| Crystal | System | Functional | Remark | Mean F–cation separation for F bonded to 3 cations in the interior of the film [Å] | Mean Bader charge on F with 3 cation neighbors, film interior [e] |
|---|---|---|---|---|---|
| a free-standing (001) film of 6 cation layers cut from tetragonal (P42/nmc) Hf0.5Zr0.5O2 | indexed on a 3.6 × 3.6 × 5.2 Å cell, Hf and Zr in alternate planes, with 2 × (O replaced by 2 F) on each face per 26 Å² cell | r2SCAN+rVV10 | not checked against measurements; it may have no barrier to the lower form; only metastable | 2.23 | -0.80 |